Calculated properties

MgPt [Pm-3m]; DFT-r2SCAN; Mg–Pt nearest-neighbor distance: 2.72 Å
AlPSe2S2 [P1]; r2SCAN+rVV10; P–S nearest-neighbor distance: 2.06 Å; P–Se nearest-neighbor distance: 2.21 Å; Al–S nearest-neighbor distance: 2.28 Å